DFT results

Formula	Symmetry	Theory	Volume [Å³/atom]
ordered Si0.5Ge0.5	P3m1	DFT (PBEsol)	21.3